Simulation summary

[a learned potential, at 300 K with vibrations, on a structure that the potential relaxed and DFT didn't] MgFeB2 [Pnma]: vibrationally corrected equilibrium volume at 300 K (machine learning interatomic potential) = 9.86 Å³/atom